DFT results

DD-PBE0 on HSE06 geometries run on BN (boron nitride) (space group F-43m), H-S pair (H_i–S_N), charge +1, spin 1/2, about Cs symmetry, nucleus: N with 4 B at 1.53 to 1.57 Å, 3.6 Å from the atom with the most spin, mean of 2 alike (remark: this charge is never the stable one) finished: isotropic hyperfine parameter A_iso of ¹⁴N = 7.27 MHz, ¹⁴N dipolar HFCC A_dip (A∥ = A_iso + 2A_dip) = 0.52 MHz, ¹⁴N nuclear quadrupole coupling constant = -0.28 MHz, Voronoi atomic spin population ρ = 0.010 electrons
HSE06 on r2SCAN+rVV10 geometries run on layered hexagonal phase of GaN containing calcium at 16.7% and titanium at 16.7% of the cation sites, constrained to stay flat, clamped to the wurtzite phase's (0001) plane at +2% biaxial strain, one quasi-random Ga32Ca8Ti8N48 cell (remark: this method missed its lab check) finished: calculated E_g (counting any defect levels) = 2.07 eV
HSE06 ΔSCF on r2SCAN+rVV10 geometries run on bare monoclinic ZrO2(-111), surface Zr atom (bonded to 6 O, and to N of the adsorbate; 0.9 Å below the adsorbate-free surface's top heavy atom; one of 2 alike) beside intact adsorbed SiH(NMe2)3, coverage 0.75 per nm² (remark: its lab check passed, but had no case like this; its calibration, in a metal, may not carry over; less sure, as electrons probably drifted into a level that the hole pulls down; less sure for a transition metal in a compound) finished: Zr 3d5/2 BE (vs. E_vac of the adsorbate-free surface, one-point calibration to experiment) = 186.53 eV
rev-vdW-DF2 run on N2 on Rh(111) with 1.9 preadsorbed MeCp ligands per nm², 1.57 nm² cell (remark: this method missed its lab check on clean surfaces; the clean surface's cell may differ in width) finished: adsorption energy relative to that on the clean surface (positive = destabilized) = -0.01 eV
DFT (PBEsol) run on bare Ru(0001), band of the Ru-F stretch of F bonded to Ru and W (mixed with the skeletal bend at W bonded to five F and three Ru; one mode per cell) at the reacting site before the step WF5* → WF4* + F* (earlier: WF6 dissociates at its bond to F), 1.0 nm² cell (remark: not checked against measurements) finished: out-of-plane IR intensity per cell = 3.4 km/mol
rev-vdW-DF2 run on single N atom adsorbed on clean RuO2(110) (remark: the same calculation in r2SCAN+rVV10 missed its lab check on barriers; the search for paths was incomplete; the adatom is metastable, as it's lower once it enters or rearranges the surface; a saddle lies slightly off the traced path) finished: lowest hopping diffusion barrier = 1.253 eV, E_d (hopping, second easiest direction) = 1.298 eV
transition-state theory with Eckart tunneling on PBE0-D3(BJ)//ωB97X-D3(BJ) run on gas-phase reaction Sn(N(CH3)2)4 + BH3 → SnH(N(CH3)2)3 + BH2N(CH3)2 (remark: not checked against measurements; in ωB97M-V at 300 °C it's limited by collisions, so only an upper bound; overstated, as the saddle lies below the reactants) finished: common logarithm of the high-pressure limiting rate coefficient in cm³ molecule⁻¹ s⁻¹ at 100 °C = -9.2, common logarithm of the high-pressure limiting rate coefficient in cm³ molecule⁻¹ s⁻¹ at 200 °C = -9.2, common logarithm of the high-pressure limiting rate coefficient in cm³ molecule⁻¹ s⁻¹ at 300 °C = -9.1, common logarithm of the high-pressure limiting rate coefficient in cm³ molecule⁻¹ s⁻¹ at 400 °C = -9.1
RPBE run on 3-atom Rh cluster on the Al(111) surface, lowest form found, including any reaction with the surface (remark: the same calculation in r2SCAN+rVV10 missed its lab check; it reacts with the surface, and a lower structure may well be missing) finished: E_b/n relative to isolated adatoms (positive = attractive) = 0.39 eV